Simulation summary

At the r²SCAN level, the (1 0 0) surface plane of CuPdSc in Cmcm (4.2-Å-thick slab) shows a mean nearest-neighbour distance of 2.602 angstrom, a slab thickness between the outermost nuclei of 2.358 angstrom and a shortest interatomic distance of 2.556 angstrom.
According to r²SCAN, the (0 0 1) surface plane of ordered W0.2Mo0.8Ge2 in Fmmm (11.7-Å-thick slab) has a mean nearest-neighbour distance of 2.592 angstrom, a slab thickness between the outermost nuclei of 9.507 angstrom and a shortest interatomic distance of 2.546 angstrom.